{"compound": "heavily germanium-doped ZnO (P63mc, 6.25% of the zinc replaced, 2.6×10²¹ dopant atoms/cm³)", "system": "regularly spaced neutral dopants, constrained to the pristine r2SCAN cell, no SO coupling", "method": "r²SCAN", "remark": "not checked against measurements; the conduction band edge is ill-defined", "doping-induced shift of the lowest level of the split conduction band edge [eV]": -0.954, "spectral weight of the lowest CBM-derived level [%]": 52, "shift with doping of the next-to-lowest level of the split conduction band minimum (CBM) [eV]": 1.080, "unfolding weight of the second CBM sublevel in order of increasing energy [%]": 39}
{"compound": "Bi-substituted 4H-SiC (P63mc, 2.78% of Si atoms replaced, dopant density 1.3×10²¹ cm⁻³)", "system": "ordered neutral k-site dopants, 4 C neighbors, undoped-host lattice (r2SCAN), site sym. 3m, w/o SOC", "method": "HSE06 on r2SCAN geometries", "remark": "not checked against measurements; another form is close in energy, and other methods may prefer it; its carriers are neither clearly free nor bound", "doping-induced shift of the lowest level of the split conduction band edge [eV]": -0.316, "spectral weight of the lowest CBM-derived level [%]": 45, "shift with doping of the next-to-lowest level of the split conduction band minimum (CBM) [eV]": -0.031, "unfolding weight of the second CBM sublevel in order of increasing energy [%]": 45}